We ran DD-PBE0 on HSE06 geometries on Cl on O's site next to Ta on Zr's site in monoclinic ZrO2 [P21/c] (charge -1, spin 1/2, on the O site with 3 Zr at a mean 2.09 Å, about C1 symmetry, nucleus: Zr with 6 O at 2.03 to 2.26 Å and 1 Cl at 2.60 Å, 3.64 Å from the atom with the most spin) (remark: not checked against measurements; this charge is never the stable one; the sign means little, as η is near 1) and found that its ⁹¹Zr quadrupole coupling constant C_Q is 35.9 MHz.
We ran ωB97M-V/SMD//B3LYP-D4 on the cleavage of the Al–N bond by HCl in water for the Al(OH)₂(H₂O)-NH₂ cluster model of AlN (pathway with the new ligand coordinating to the metal first, 3 additional explicit waters, preformed etchant complex at 1 mol/L) (remark: this method missed its lab check; includes the metal's uptake of water; the metal may hold too few waters) and found that its E_elec(RC) rel. to isolated reactants is -90.3 kJ mol⁻¹, its ΔE_elec of TS1 (Al–Cl formation, H transfer) vs. separated reactants is -53.6 kJ mol⁻¹, its ΔE_el of the intermediate vs. separated reactants (scissile bond intact, new non-aqua ligand on the metal) is -80.9 kJ mol⁻¹, its electronic energy of TS2 (Al-N bond cleavage) relative to the separated reactants is -33.2 kJ mol⁻¹ and its relative electronic energy of the product complex (separated reactants set to zero) is -91.5 kJ mol⁻¹.
We ran DD-r²SCAN on vanadium (V, which isn't a vacancy) on Si's site next to interstitial H in 4H-SiC [P63mc] (in its lowest form at each charge) (remark: not checked against measurements) and found that its minimum principal component of the elastic dipole tensor for q = 0 (positive = expansive) is 6.5 eV, its second-largest principal component of the elastic dipole tensor for charge state 0 (positive if the defect expands the lattice) is 14.3 eV and its elastic dipole tensor, max. principal value (q = 0, > 0 for expansion) is 14.7 eV.
We ran transition-state theory on r²SCAN+rVV10 on the reaction AsH2C(CH3)3(g) + CH3* → AsHC(CH3)3* + CH4(g) (exchange with a surface group; the molecule's H atom bonds to the surface group's C atom, and the rest of the molecule stays on the surface) at a surface In atom at the trench's edge on otherwise clean InAs(001)-β2(2×4) (a neighbouring As bears H, 2.96 nm² cell) (remark: not checked against measurements) and found that its log10 k (s⁻¹) for barrier crossing from the adsorbed state, 400 °C is 2.9, its log10 k (s⁻¹) for barrier crossing from the adsorbed state, 550 °C is 4.6 and its log10 k (s⁻¹) for barrier crossing from the adsorbed state, 700 °C is 5.8.
We ran PBEsol ΔSCF on r²SCAN geometries on the Bi_{Ge}-Ga_{Ge} complex in diamond-cubic Ge [Fd3̄m] (at the measured lattice, charge 0, atom: Ge with 1 Ga at 2.40 Å and 3 Ge at 2.44 Å, 2.4 Å from the defect) (remark: such values missed their lab check; one k-point can split like atoms by about 0.3 eV) and found that its ΔE_B(Ge 2p) relative to the perfect crystal is -0.24 eV.
We ran harmonic transition-state theory on RPBE//rev-vdW-DF2 on Ir(100): cyclo[CH(CH₂CH₃)CH₂CH₂CH₂CH₂]* → cyclo[C(CH₂CH₃)CH₂CH₂CH₂CH₂]* + H* (remark: the reactant is unbound in this method, so this means little) and found that its log10(k_f/s⁻¹) at 200 °C is 2.7, its log10(k_f/s⁻¹) at 300 °C is 4.4 and its log10(k_f/s⁻¹) at 400 °C is 5.7.
We ran rev-vdW-DF2 on the band of the bend of CH bonded to two C and Rh (the 2nd highest in wavenumber of 6 such; one mode per cell) at the reacting site before the step C5H5* + H* → CpH (earlier: CpH dissociates at a bond to H) on adsorbate-free Rh(111) (cell covering 1.0 square nanometres) (remark: not checked against measurements) and found that its infrared intensity per cell for polarization perpendicular to the surface is 0.0 km/mol.
When calcium and germanium co-doped AlN, hexagonal BN-like polymorph with planarity enforced, 4.17% and 4.17% of cation sites respectively (stress-free, Al₄₄Ca₂Ge₂N₄₈ SQS supercell, one configuration) is calculated with PBEsol (remark: not checked against measurements), the unit-cell dimension a is 3.329 angstrom and the lattice parameter c is 4.190 angstrom.
When the band of the bend of OH bonded to Al and In (one mode per cell) at the reacting site before the step O-H* + O-AlMe2* → (O)2AlMe* + CH4 (earlier: AlMe3 monomer binds at O-H and loses Me as CH4) on amorphous InGaZnO₄ with a surface OH density of 6.9 nm⁻² (cell covering 1.2 square nanometres) is calculated with PBEsol (remark: not checked against measurements; one small patch, and a learned potential made the glass; rough, from few k-points), the sum of the two in-plane components of the infrared intensity per cell is 58 km/mol.
We ran PBEsol on Si_1 on W(211) (remark: the same calculation in r2SCAN+rVV10 missed its lab check on barriers) and found that its adatom migration barrier for hopping in the most favourable direction is 0.600 eV, its hopping diffusion barrier along the second easiest direction is 1.863 eV and its exchange diffusion barrier with a surface atom is 2.303 eV.
We ran r2SCAN on the Al_{Zn}-Cu_{Zn} complex in zincite (ZnO) (charge +1, Cs symmetry, local vibrational mode: the 5th highest of 7, in a phonon gap) (remark: its lab check passed, but had no case like this) and found that its harmonic wavenumber ν̃ is 338 1/cm.
We ran HISS on a regular Ga atom (as a self-trapping site) near the interface of amorphous SiO2 on amorphous InGaZnO4 (a-InGaZnO₄ side, 2.0 Å from interface 1, site with 4 O nearest neighbors) (remark: one site in one model; shallow levels aren't counted) and found that its stable defect charge from VBM to CBM of amorphous InGaZnO₄ is 0.00 e.
We ran r²SCAN molecular dynamics on the recoil ejection of HfF from the surface of initially bare monoclinic HfO2(-111), then modified (O replaced by 2 F: 0.8 per nm²) (kick along the outward normal to the group HfF as a whole with ligands that it shared with its neighbours, which has 6 Hf-O and 2 F-Hf bonds to the surface and whose Hf lies 1.59 Å below the highest atom, 1.31 nm² cell at 0 K, one trajectory after a recoil of 22.75 eV, the departing fragment being the kicked atoms with any ligands that hung on them, less any that have broken away) (remark: may be off, as the trajectory didn't conserve energy well) and found that its E_kin,n of the outgoing fragment at 101.75 fs is 4.76 eV, its E_kin,n of the outgoing fragment at 127.65 fs is 3.44 eV, its E_kin,n of the outgoing fragment at 153.57 fs is 3.54 eV, its E_kin,n of the outgoing fragment at 183.97 fs is 2.58 eV, its E_kin,n of the outgoing fragment at 218.18 fs is 1.74 eV and its E_kin,n of the outgoing fragment at 256.99 fs is 1.73 eV.
When the reaction NH2(surface) + 1/2 F2(g) → F(surface) + 1/2 N2(g) + H2(g) on β-Si₃N₄(101̄0) with surface densities of 4.5 nm⁻² NH₂ and 4.5 nm⁻² NH, following replacement of 0.8 nm⁻² NH₂ with F (simulation cell with a 1.32 nm² cross-section parallel to the surface) is calculated with RPBE//r²SCAN+rVV10 (remark: not checked against measurements), the mean energy of reaction for building up this coverage from zero is -3.09 eV.
When the N_{O}-Cuᵢ complex in α-Al₂O₃ (charge +2, spin 1, about C1 symmetry, nucleus: O with 1 Cu at 1.93 Å and 4 Al at 1.93 to 2.09 Å, 1.93 Å from the atom with the most spin, mean of 2 alike) is calculated with r²SCAN on HSE06 geometries (remark: the sign means little, as η is near 1), the ¹⁷O nuclear quadrupole coupling e²Qq/h is -2.99 MHz.
When HfO₂/GaAs(110) interface with a nearby arsenic vacancy (depth 5.0 Å into GaAs from interface 1 (top GaAs(110)/HfO₂ interface), bonded to 4 Ga) is calculated with r2SCAN (remark: one site in one model; one charge is only metastable; the same calculation in HSE06 missed its lab check), the Fermi level position above the GaAs VBM where the stable charge state changes between +3 and +2 is -0.14 eV, the Fermi level position above the GaAs VBM where the stable charge state changes between +3 and +1 is -0.31 eV and the Fermi level position above the GaAs VBM where the stable charge state changes between +2 and +1 is -0.48 eV.
When N_{O} in anatase TiO₂ [I4₁/amd] (net magnetization 1 μB (q = +4), 2 μB (q = +3), metastable geometry for q = +4) is calculated with DD-r²SCAN (remark: it has rearranged away from the named sites; one charge is never the lowest (negative U)), the offset ΔQ of the potential energy curve minima for charge states +4 and +3 is 5.13 amu^½ Å and the largest shift in atomic position between the relaxed +4 and +3 charge states is 0.90 angstrom.
When the recoil ejection of O from the surface of aluminum (100) (clean starting surface, added oxygen coverage 0.8 nm⁻²) (one trajectory with 9.129 eV imparted along the outward normal to the topmost atom, O, held to the surface by 3 O-Al bonds, 1.27 nm² surface cell at 0 K) is calculated with r²SCAN molecular dynamics, the restoring force F acting on the recoiling O atom at 5.24 fs is 3.81 eV/Å, the restoring force F acting on the recoiling O atom at 11.12 fs is 4.88 eV/Å, the restoring force F acting on the recoiling O atom at 17.1 fs is 3.57 eV/Å, the restoring force F acting on the recoiling O atom at 26.12 fs is 1.57 eV/Å, the restoring force F acting on the recoiling O atom at 36.97 fs is 1.01 eV/Å and the restoring force F acting on the recoiling O atom at 47.34 fs is 0.62 eV/Å.
We ran rev-vdW-DF2 on the band of the bend of OH bonded to Si (mixed with the Si-O stretch of OH bonded to Si; motion of the slab's own bonds; the 3rd highest in wavenumber of 3 such; one mode per cell) at the reacting site after the step O-H* + HfCp(NMe2)3 → O-Hf(C5H5)(NMe2)2* + HNMe2 on α-cristobalite SiO₂(101) surface with 4.9 single silanol groups per nm² (cell covering 1.6 square nanometres) (remark: not checked against measurements; the product may have lower forms) and found that its infrared intensity per cell for polarization perpendicular to the surface is 3.6 km/mol.
When ZnO:Y (P6_3mc, N_Y = 5.9×10²⁰ cm⁻³, substitutional on 1.39% of the Zn sublattice) (periodic impurity array (q = 0), undoped r2SCAN latt. params., site sym. 3m) is calculated with r2SCAN (remark: not checked against measurements), the mean nearest-neighbour distance of yttrium is 2.135 angstrom, the shortest Y nearest-neighbor distance is 2.128 angstrom, the longest bond distance from Y to its first coordination shell is 2.155 angstrom, the off-site displacement of the yttrium atom is 0.11 angstrom and the mean nearest-neighbour distance at the substitution site in the pristine host is 1.973 angstrom.
We ran r²SCAN+rVV10 on a free-standing (001) slab of monoclinic (P21/c) ZrO₂ with 6 cation layers (dopants in the second cation layer: 2 Nd for Zr and 1 O vacancy in a bare 2×1 cell of 54 Å²) (remark: not checked against measurements; includes a lasting rearrangement of the host; the k-mesh can miss a band edge; 4f levels left out) and found that its ionization energy (IE) on the side nearer the dopant atoms is 7.61 eV, its ionization energy I of the face farther from the dopants is 8.12 eV, its depth of the conduction band minimum below the vacuum level of the face near the dopants is 3.42 eV, its electron affinity χ on the far side of the film is 3.94 eV and its theoretical bandgap energy (counting any surface states) is 4.18 eV.
We ran harmonic transition-state theory on optB88-vdW//rev-vdW-DF2 on the reaction AlH3(N(CH3)3)* → AlH2(N(CH3)3)* + H* on Al-terminated θ-CuAl2(001) precovered with 6.2 I per nm² (1.46 nm² cell) (remark: the same calculation in rev-vdW-DF2 missed its lab check on clean surfaces' barriers; the layer rearranges into a higher form than its reference, and a lower one may exist; may be too fast, as any rise to the separated fragments isn't counted) and found that its log10(k_f/s⁻¹) at 200 °C is 7.7, its log10(k_f/s⁻¹) at 300 °C is 8.6 and its log10(k_f/s⁻¹) at 400 °C is 9.3.
When Siᵢ in Mo₂C [Pbcn] is calculated with PBEsol on r²SCAN geometries (remark: not checked against measurements), the solution energy of Si relative to bulk Si is 3.49 eV.
We ran ωB97M-V/C-PCM//B3LYP-D4 on In–P bond cleavage in In(OH)₂(H₂O)-PH₂ (a cluster model of InP) by OH⁻ in aqueous solution (without additional explicit water molecules, etchant 1 mol L⁻¹, hydrolysis route) (remark: this method missed its lab check; the change with temperature is unreliable; the metal has fewer neighbors than in many solids, so may react far more easily than its film; the metal may hold too few waters; with so few waters the barrier may be far off; ωB97M-V's barriers on metals are below measured ones) and found that its log10 of the reaction rate per bond in 1/s from the Eyring equation at 80 °C with 1 M etchant is -3.5.
When Co_{La} in hexagonal La₂O₃ [P3̄m1] (charge 0, spin 2, about Cs symmetry, nucleus: La with 7 O at 2.33 to 2.76 Å, 3.34 Å from the atom with the most spin, mean of 2 alike) is calculated with DD-PBE0 on HSE06 geometries (remark: hardly checked against measurements for such a metal; the isotropic part lacks core polarization), the A_iso(¹³⁹La) is 6.79 MHz and the ¹³⁹La dipolar hyperfine term A_dip (A∥ = A_iso + 2A_dip) is 0.98 MHz.
When the reaction Al(CH3)2Cl2* → Al(CH3)2Cl* + Cl* on Al-terminated D023-ZrAl3(110) is calculated with rev-vdW-DF2, the transition-state Al–Cl bond length for the bond being broken is 2.52 angstrom, the ν_imag of the transition state (magnitude, slab frozen) is 68 1/cm, the net Bader charge of the adsorbate at the transition state is -1.01 e and the zero-point energy correction to the forward activation energy is -0.01 eV.
When the band of the bend of SiH bonded to three Si (2 modes per cell) at the reacting site after the step GeH3CH3(g) → GeH2CH3* + H* (at the two atoms of one dimer (bare Si and bare Si)) on clean, 2×1-reconstructed (001) face of silicon (cell covering 2.4 square nanometres) is calculated with PBEsol (remark: not checked against measurements; the product may have lower forms; rough, from few k-points), the sum of the two in-plane components of the infrared intensity per cell is 510 km/mol.
When a regular Si-Si bond near the SiO₂/Si₀.₇₅Ge₀.₂₅(001) interface with Si₀.₇₅Ge₀.₂₅ strained to Si (1.5 Å into the Si0.75Ge0.25 from interface 1, total charge 0, reaction: Si-Si + H2 → Si-H + H-Si) is calculated with HISS (remark: one path at one site in one model; not checked against measurements), the E_a (forward) is 1.25 eV, the reverse barrier is 1.66 eV and the energy change of the reaction (products minus reactants) is -0.41 eV.
When the transition state for diffusion of S into the Si-terminated MnP-type RhSi(011) surface (b < a < c setting, 1.3 S/nm², between the most stable site within 2.15 Å of the surface and that 2.15–4.3 Å deep) is calculated with rev-vdW-DF2 (remark: a whole plane shifted sideways, so it may depend on the slab's size; rough, as the saddle is mainly a motion of other atoms; the saddle leads to a state with a displaced host atom), the S vibrational frequency (lower of two transverse modes, frozen lattice) is 273 1/cm and the upper transverse-mode frequency of sulfur in the rigid-lattice approximation is 388 1/cm.
We ran harmonic transition-state theory on r²SCAN+rVV10//rev-vdW-DF2 on MoOF₄* → MoOF₃* + F* on Mo(110) precovered with 10.7 H/nm² (1.12 nm² of surface per periodic cell) (remark: the same calculation in rev-vdW-DF2 missed its lab check on clean surfaces' barriers; the saddle is mainly another motion than the bond's breaking; may be too fast, as any rise to the separated fragments isn't counted) and found that its log10(k_f/s⁻¹) at 200 °C is 8.7, its log10(k_f/s⁻¹) at 300 °C is 9.5, its log10(k_f/s⁻¹) at 400 °C is 10.1 and its log10 of the reactive sticking probability at 300 °C, assuming no blocking by the layer is 0.0.
We ran r²SCAN+rVV10 on a single Co adatom on Cu(100) with a quarter monolayer of N (remark: not checked against measurements; the adatom is metastable, as it's lower once it enters or rearranges the surface; the added element's arrangement is assumed) and found that its adatom migration barrier for hopping in the most favourable direction is 0.260 eV.
When the gas-phase dissociation FeCpMe(CO)2⁻ → FeCp(CO)2⁻ + CH3 is calculated with ωB97M-V//ωB97X-D3(BJ) (remark: not checked against measurements; the double hybrid and the other functionals disagree), the D(0 K) is 1.02 eV.